First-principles data

At the DFT (r2SCAN) level, hexagonal GdTa₇O₁₉ [P6̄c2, #188] shows a shear elastic modulus of 53 GPa and a Young's modulus E of 147 GPa.

At the revTPSS level, breithauptite (NiSb) [P63/mmc] shows a shear elastic modulus of 55 GPa and a Young's modulus E of 145 GPa.

According to DFT (PBEsol), SrMg9Al3 [C2/m] has a shear elastic modulus of 26 GPa and a Young's modulus E of 65 GPa.

At the DFT (r2SCAN) level, orthorhombic SrFe₂OS₂ [Pmmn, #59] shows a shear elastic modulus of 32 GPa and a Young's modulus E of 82 GPa.